Benchmark for Hf5Si3 (P63/mcm)

Density. Calculations give 11.51 g/cm³ with LDA, 11.06 g/cm³ with r2SCAN, 10.92 g/cm³ with PBE, 11.24 g/cm³ with PBEsol and 11.15 g/cm³ with r2SCAN+rVV10. In the lab it is 10.8 g/cm³ (D8_8 hexagonal, calculated from lattice constants).

Formation energy. Calculations give -0.81 eV/atom with r2SCAN+rVV10, -0.806 eV/atom with PBEsol, -0.803 eV/atom with PET-OMAD-S (machine-learned potential), -0.785 eV/atom with r2SCAN, -0.742 eV/atom with PBE, -0.807 eV/atom with LDA and -0.744 eV/atom with MACE-MPA-0 (machine-learned potential). Measurements give -559 kJ/mol, or -0.724 eV/atom (formation enthalpy, 298 K) and -133.5 kcal/mol, or -0.7236 eV/atom (formation enthalpy, 298 K).

Lattice constant c. Calculations give 5.444 Å with PBEsol, 5.503 Å with PBE, 5.393 Å with LDA and 5.48 Å with r2SCAN. Measurements give 5.557 Å (D8_8, possibly stabilised by C, N, O or B impurities), 5.558 Å (Mn5Si3 type) and 5.55 Å (Mn5Si3 type).